{"formula": "a-Al0.54Si0.34Y0.12O1.67", "xc": "a learned potential", "density [g/cm³]": 2.943, "number density [atoms/nm³]": 76.94, "mean coordination of the cations": 4.477}
{"formula": "amorphous La49Ti23Zr16Hf12 oxide", "xc": "r2SCAN+rVV10", "remark": "a learned potential made the glass", "density [g/cm³]": 6.078, "Young's modulus [GPa]": 104, "mean coordination of the cations": 6.51, "mean bond length [Å]": 2.294, "formation energy [eV/atom]": -3.68}
{"formula": "amorphous Y55Si38Al7 oxynitride with 43% N", "xc": "r2SCAN+rVV10", "remark": "a learned potential made the glass", "density [g/cm³]": 4.313, "Young's modulus [GPa]": 128, "mean coordination of the cations": 5.24, "mean bond length [Å]": 2.141, "formation energy [eV/atom]": -2.63}
{"formula": "a-Ta0.54Si0.1Te0.36O2.27", "xc": "r2SCAN+rVV10", "remark": "a learned potential made the glass", "density [g/cm³]": 6.322, "Young's modulus [GPa]": 69.8, "mean coordination of the cations": 4.86, "mean bond length [Å]": 1.923, "formation energy [eV/atom]": -2.39}
{"formula": "amorphous In56Sn24W20 oxide", "xc": "r2SCAN+rVV10", "remark": "a learned potential made the glass", "density [g/cm³]": 6.934, "Young's modulus [GPa]": 100, "mean coordination of the cations": 5.78, "mean bond length [Å]": 2.085, "formation energy [eV/atom]": -1.90}
{"formula": "a-BSiOxNy (B:Si = 50:50, O:N = 78:22)", "xc": "r2SCAN+rVV10", "remark": "a learned potential made the glass", "density [g/cm³]": 2.199, "Young's modulus [GPa]": 66.4, "mean coordination of the cations": 3.46, "mean bond length [Å]": 1.544, "formation energy [eV/atom]": -2.30}
{"formula": "a-Ta0.64Hf0.36O2.32", "xc": "r2SCAN+rVV10", "remark": "a learned potential made the glass", "density [g/cm³]": 7.814, "Young's modulus [GPa]": 97.6, "mean coordination of the cations": 5.77, "mean bond length [Å]": 2.007, "formation energy [eV/atom]": -3.24}
{"formula": "amorphous Si58Al15B14Sr13 oxynitride with 50% N", "xc": "r2SCAN+rVV10", "remark": "a learned potential made the glass", "density [g/cm³]": 3.028, "Young's modulus [GPa]": 122, "mean coordination of the cations": 4.30, "mean bond length [Å]": 1.918, "formation energy [eV/atom]": -2.02}
{"formula": "amorphous Ga49Zn29In22 oxide", "xc": "r2SCAN+rVV10", "remark": "a learned potential made the glass", "density [g/cm³]": 5.775, "Young's modulus [GPa]": 96.9, "mean coordination of the cations": 4.72, "mean bond length [Å]": 1.987, "formation energy [eV/atom]": -1.84}
{"formula": "amorphous In70Sn25Ge5 oxide", "xc": "r2SCAN+rVV10", "remark": "a learned potential made the glass", "density [g/cm³]": 6.635, "Young's modulus [GPa]": 111, "mean coordination of the cations": 5.59, "mean bond length [Å]": 2.113, "formation energy [eV/atom]": -1.78}
{"formula": "Zr0.47Ti0.38Cu0.15 amorphous alloy", "xc": "r2SCAN meta-GGA", "remark": "a learned potential made the glass", "density [g/cm³]": 6.080, "mean coordination": 12.1, "mean bond length [Å]": 3.004, "formation energy [eV/atom]": 0.0789}
{"formula": "amorphous Zn66Sn25Al9 oxide", "xc": "r2SCAN+rVV10", "remark": "a learned potential made the glass", "density [g/cm³]": 5.688, "Young's modulus [GPa]": 104, "mean coordination of the cations": 4.64, "mean bond length [Å]": 1.995, "formation energy [eV/atom]": -1.78}
{"formula": "Fe0.6Nb0.14B0.26 amorphous alloy", "xc": "r2SCAN meta-GGA", "remark": "a learned potential made the glass", "density [g/cm³]": 7.444, "mean coordination": 11.9, "mean bond length [Å]": 2.503, "formation energy [eV/atom]": -0.0328}
{"formula": "a-Al0.41Y0.38Hf0.21O1.605", "xc": "r2SCAN+rVV10", "remark": "a learned potential made the glass", "density [g/cm³]": 5.511, "Young's modulus [GPa]": 131, "mean coordination of the cations": 5.69, "mean bond length [Å]": 2.103, "formation energy [eV/atom]": -3.59}
{"formula": "a-In0.54Ga0.25Sn0.21O1.6", "xc": "r2SCAN+rVV10", "remark": "a learned potential made the glass", "density [g/cm³]": 6.485, "Young's modulus [GPa]": 121, "mean coordination of the cations": 5.51, "mean bond length [Å]": 2.086, "formation energy [eV/atom]": -1.83}
{"formula": "Fe0.58Hf0.08B0.34 amorphous alloy", "xc": "r2SCAN meta-GGA", "remark": "a learned potential made the glass", "density [g/cm³]": 8.165, "mean coordination": 11.6, "mean bond length [Å]": 2.431, "formation energy [eV/atom]": -0.0999}
{"formula": "Co0.39Fe0.36B0.25 amorphous alloy", "xc": "r2SCAN meta-GGA", "remark": "a learned potential made the glass", "density [g/cm³]": 7.715, "mean coordination": 12.0, "mean bond length [Å]": 2.413, "formation energy [eV/atom]": -0.0135}
{"formula": "a-Si0.39Y0.39Ta0.22O1.915", "xc": "a learned potential", "density [g/cm³]": 4.809, "number density [atoms/nm³]": 72.72, "mean coordination of the cations": 5.421}
{"formula": "a-In0.83Si0.1W0.07O1.655", "xc": "r2SCAN+rVV10", "remark": "a learned potential made the glass", "density [g/cm³]": 6.503, "Young's modulus [GPa]": 100, "mean coordination of the cations": 5.52, "mean bond length [Å]": 2.102, "formation energy [eV/atom]": -1.97}
{"formula": "amorphous Ge45Si8Se28S19", "xc": "r2SCAN+rVV10", "remark": "a learned potential made the glass", "density [g/cm³]": 4.162, "Young's modulus [GPa]": 34.6, "mean coordination": 3.05, "mean bond length [Å]": 2.419, "formation energy [eV/atom]": -0.174}
{"formula": "a-Si0.6Al0.23Y0.17O1.8", "xc": "r2SCAN+rVV10", "remark": "a learned potential made the glass", "density [g/cm³]": 2.951, "Young's modulus [GPa]": 77.2, "mean coordination of the cations": 4.42, "mean bond length [Å]": 1.823, "formation energy [eV/atom]": -3.15}
{"formula": "a-Ge0.14Se0.86", "xc": "r2SCAN+rVV10", "remark": "a learned potential made the glass", "density [g/cm³]": 4.182, "Young's modulus [GPa]": 12.5, "mean coordination": 2.28, "mean bond length [Å]": 2.370, "formation energy [eV/atom]": -0.0363}
{"formula": "amorphous Al40La34Hf26 oxide", "xc": "r2SCAN+rVV10", "remark": "a learned potential made the glass", "density [g/cm³]": 6.093, "Young's modulus [GPa]": 112, "mean coordination of the cations": 5.75, "mean bond length [Å]": 2.165, "formation energy [eV/atom]": -3.57}
{"formula": "a-Sb0.52Te0.48", "xc": "r2SCAN+rVV10", "remark": "a learned potential made the glass", "density [g/cm³]": 5.992, "Young's modulus [GPa]": 23.6, "mean coordination": 2.79, "mean bond length [Å]": 2.909, "formation energy [eV/atom]": 0.0300}
{"formula": "a-Ag0.18Se0.69S0.13", "xc": "r2SCAN+rVV10", "remark": "a learned potential made the glass", "density [g/cm³]": 5.053, "Young's modulus [GPa]": 21.9, "mean coordination": 2.96, "mean bond length [Å]": 2.511, "formation energy [eV/atom]": 0.0833}
{"formula": "a-Al0.39Sn0.32Zn0.29O1.515", "xc": "r2SCAN+rVV10", "remark": "a learned potential made the glass", "density [g/cm³]": 5.059, "Young's modulus [GPa]": 124, "mean coordination of the cations": 4.88, "mean bond length [Å]": 1.951, "formation energy [eV/atom]": -2.27}
{"formula": "amorphous In50Hf30Ga20 oxide", "xc": "r2SCAN+rVV10", "remark": "a learned potential made the glass", "density [g/cm³]": 7.296, "Young's modulus [GPa]": 105, "mean coordination of the cations": 5.52, "mean bond length [Å]": 2.087, "formation energy [eV/atom]": -2.45}
{"formula": "W0.76Ni0.24 amorphous alloy", "xc": "r2SCAN meta-GGA", "remark": "a learned potential made the glass", "density [g/cm³]": 17.11, "mean coordination": 12.5, "mean bond length [Å]": 2.787, "formation energy [eV/atom]": 0.311}
{"formula": "a-W0.62N0.38", "xc": "r2SCAN meta-GGA", "remark": "a learned potential made the glass", "density [g/cm³]": 15.34, "mean coordination": 8.94, "mean bond length [Å]": 2.586, "formation energy [eV/atom]": 0.0211}
{"formula": "a-Si0.51B0.4Al0.09O1.755", "xc": "r2SCAN+rVV10", "remark": "a learned potential made the glass", "density [g/cm³]": 2.112, "Young's modulus [GPa]": 48.4, "mean coordination of the cations": 3.60, "mean bond length [Å]": 1.546, "formation energy [eV/atom]": -2.81}
{"formula": "Fe0.67Nb0.1B0.23 amorphous alloy", "xc": "r2SCAN meta-GGA", "remark": "a learned potential made the glass", "density [g/cm³]": 7.430, "mean coordination": 12.0, "mean bond length [Å]": 2.502, "formation energy [eV/atom]": 0.00957}
{"formula": "a-Ge0.44As0.2Te0.36", "xc": "r2SCAN+rVV10", "remark": "a learned potential made the glass", "density [g/cm³]": 5.334, "Young's modulus [GPa]": 31.0, "mean coordination": 3.08, "mean bond length [Å]": 2.600, "formation energy [eV/atom]": 0.0841}